Computed values

crystal	functional	remark	result
loss of one O atom from adsorbed WOI₄ to the surface, forming WI₄* and O*, on Si-terminated WSi₂(112) in the tetragonal phase	optB88-vdW//rev-vdW-DF2	the same calculation in rev-vdW-DF2 missed its lab check; the surface itself rearranges; only an estimate, as no saddle converged	energy barrier for the surface reaction from the adsorbed initial state 0.75 eV; energy of the activated complex relative to the reactant in the gas phase -2.89 eV
reaction TiCpCl3* → Ti(cyclo[CCHCHCHCH])Cl3* + H* on Si-terminated C49-TiSi2(021) (axes a < c < b)	RPBE//rev-vdW-DF2	further bonds break past the saddle; the reactant is unbound in this method, so this means little	energy barrier for the surface reaction from the adsorbed initial state 1.05 eV